Calculated properties

interstitial H in amorphous InGaZnO4, mean over 9 sites with 2 Zn around the site | HSE (remark: a learned potential made the glass; not checked against measurements; in r2SCAN it would probably ionise first at some sites) | lowest single-hop barrier (charge -1, H moves among the metals): 0.68 eV
elementary step Rh(PF3)* → Rh* + PF3* on the Al/Rh-terminated RhAl(110) slab | r²SCAN+rVV10//rev-vdW-DF2 (remark: this method puts whole depositions too far uphill) | reaction energy (each species adsorbed separately): -0.01 eV
β-Si3N4 (space group P63/m), Cr on Si's site, charge -1, spin 3/2, about Cs symmetry, nucleus: N with 2 Si at 1.70 Å and 1 Cr at 1.89 Å, 1.89 Å from the atom with the most spin | HSE | isotropic ¹⁴N hyperfine coupling a: -5.05 MHz | axial ¹⁴N hyperfine coupling b (A∥ = a + 2b): -0.28 MHz | quadrupole coupling eQVzz/h of ¹⁴N: -1.59 MHz | field-gradient asymmetry η: 0.46 | net spin on the atom (in its Voronoi cell): 0.021 electrons | net s spin on the atom (in its PAW sphere): -0.005 electrons
model native oxide of Cu: Cu2O(100), bridging OH coverage 5.6 per nm², reaction BuPO3H2 → O2P(OH)Bu* + H* (by O-H scission; BuPO3H2 = butylphosphonic acid), 1.43 nm² cell | optB88-vdW//r²SCAN+rVV10 (remark: not checked against measurements) | reaction energy (from the separated reactants to the adsorbed products): -1.56 eV